Calculated properties

[LAK on r²SCAN geometries] Ga-Zn-O in the amorphous phase (Ga:Zn at. ratio 1:5), Zn atom (bonded to 4 O at 1.91 to 2.16 Å) (the lower in coupling of 2 such), defect-free quenched configuration #6 (remark: such values missed their lab check; a learned potential made the glass): ⁶⁷Zn quadrupole coupling constant (C_Q) = -33.1 MHz
[r²SCAN+rVV10] W(CO)6 adsorbed on α-cristobalite SiO2(101) with 4.9 Si-CH3 per nm², coverage 0.61 per nm², intact (remark: not checked against measurements): adsorption energy (negative if bound) = -0.39 eV
[DFT (r2SCAN)] NbN (niobium nitride) (P-6m2), V_N–O complex (remark: not checked against measurements): log10 of the vacancy concentration per host atom required to trap 50% of the O at 100 °C = -84.4, log10 of the vacancy concentration per host atom required to trap 50% of the O at 400 °C = -47.1, log10 of the vacancy concentration per host atom required to trap 50% of the O at 800 °C = -29.8
[r²SCAN+rVV10] antipolar orthorhombic (Pbca) ZrO2 with Y on 12.5% of the cation sites and W on 6.25% of the cation sites, stress-free, one quasi-random Zr26Y4W2O64 cell (remark: not checked against measurements): energy relative to the polar orthorhombic Pca2_1 phase = -7.2 meV per formula unit